Calculated properties

With HISS, we obtain for the neutral Ca vacancy (V_Ca) in tetragonal Ca1 Ge2 Pd1 Pt1 in I-4m2, tetragonal (calculated in a cell of 25 atoms) a density of states within about 0.4 eV of the Fermi level of 0.383 states/eV per atom. Calculations on tetragonal Ag8 Pt1 in I4/mmm, tetragonal with HISS yield a density of states within about 0.4 eV of the Fermi level of 0.207 states/eV per atom. Calculations on the neutral Ti vacancy (V_Ti) (site 1 of 2) in orthorhombic ordered Hf0.25Ti0.75Si in Pmc21, orthorhombic (calculated in a cell of 32 atoms) with DFT-PBEsol yield a density of states within about 0.4 eV of the Fermi level of 0.461 states/eV per atom. Calculations on neutral Xe in an interstitial position (Xe_i) in CsCl-type YbIn (calculated in a cell of 32 atoms) with r2SCAN+D4 (remark: doubtful: the average over energy may be far from the value at the Fermi level itself, and can even change the other way) yield a density of states within about 0.4 eV of the Fermi level of 4.545 states/eV per atom. Calculations on a neutral Pd-on-Cu antisite in Pd2CuIn in I4/mmm (32-atom cell) with hybrid DFT (HSE06) yield a density of states within about 0.4 eV of the Fermi level of 0.206 states/eV per atom. With AM05, we obtain for the neutral Ca self-interstitial (Ca_i) in rhombohedral Ca4 Mg3 in R-3, rhombohedral (calculated in a cell of 28 atoms) a density of states within about 0.4 eV of the Fermi level of 0.903 states/eV per atom. Calculations on the neutral Ni vacancy (V_Ni) (11-fold site) in hexagonal Ni6 P4 Sc1 in P-6m2, hexagonal (calculated in a cell of 33 atoms) with HISS yield a density of states within about 0.4 eV of the Fermi level of 0.267 states/eV per atom. Calculations on Sn-site Ni (Ni_Sn) in tetragonal Co1 Sn2 in I4/mcm, tetragonal (x_Ni = 6.25%) with DFT (r2SCAN) yield a density of states within about 0.4 eV of the Fermi level of 0.638 states/eV per atom.